Q: What does r2SCAN+rVV10 give for a surface Ru atom (bonded to O and 9 Ru, and to Ga of the adsorbate; 1.1 Å below the adsorbate-free surface's top heavy atom; one of 3 alike) beside reacted GaMe3 (split into CH3Ga (on Ru) and 2 × CH3 (on Ru)) on Ru(0001)-p(2×2)-O (θ = 1/4, hcp sites) (surface coverage 0.99 nm⁻²) (remark: other products may be lower)?
A: The bond distance R(Ru–O) is 2.02 Å, the d$_{min}$(Ru–Ru) is 2.60 Å, the d$_{max}$(Ru–Ru) is 2.82 Å and the Ru–Ga bond length to the adsorbate is 2.55 Å.

Task: estimate the PBE0-D3(BJ)//ωB97X-D3(BJ) result for an intermediate complex in the ligand exchange AlCl₃ + Al(C₂H₅)₃ → Al(C₂H₅)Cl₂ + Al(C₂H₅)₂Cl in the gas phase (S = 0, new bonds formed and old bonds not yet broken) (remark: not checked against measurements).
Answer: H(298 K) − ΣH(free reactants, 298 K) -131.4 kJ mol⁻¹

Task: estimate the RPBE result for a fully strained (unrelaxed in-plane) epitaxial Ta layer on Al(110) (remark: the same calculation in r2SCAN+rVV10 missed its lab check on wetting).
Answer: formation energy per atom of monolayer 1 relative to the unstrained bulk metal (negative = wetting) 1.11 eV, per-atom energy of added monolayer 2 with the unstrained bulk metal as zero -0.06 eV, per-atom energy of added monolayer 3 with the unstrained bulk metal as zero 0.23 eV, change in surface energy on adding the first monolayer, relative to the bulk metal 1.53 J m-2, per-atom atomization energy of the first adsorbed monolayer, to free atoms and the bare substrate 6.36 eV and energy cost per atom of placing the first monolayer in the second layer, with the substrate's top layer above it -1.45 eV

Task: estimate the r2SCAN-D4//ωB97X-D3(BJ) result for the unimolecular gas-phase decomposition of SiF$_{2}$(NH$_{2}$)$_{2}$ to SiF$_{2}$(NH$_{2}$) + NH$_{2}$ (remark: not checked against measurements).
Answer: bond dissociation energy at 0 K 4.72 eV